{"compound": "oxygen vacancy in amorphous indium–gallium–zinc oxide (In:Ga:Zn atomic ratio 1:4:1)", "system": "174-atom sample no. 7, Fermi level at the conduction band minimum, against ½O2", "method": "HISS", "remark": "a learned potential made the glass; not checked against measurements", "lowest formation energy plus long-range migration barrier (charge +2) [eV]": 5.69}
{"compound": "Ga₂O₃ (amorphous)", "system": "O atom (bonded to 4 Ga; 3.06 Å from the defect) at interstitial H (charge -1; as H on metal; nearest metals Ga at 1.6 Å, Ga at 2.1 Å, Ga at 2.8 Å, Ga at 2.8 Å and Ga at 3.5 Å)", "method": "r²SCAN", "remark": "such values missed their lab check; a learned potential made the glass; usually not the lowest form at this charge", "quadrupole coupling C_Q of ¹⁷O [MHz]": 2.24, "field-gradient asymmetry η": 0.55}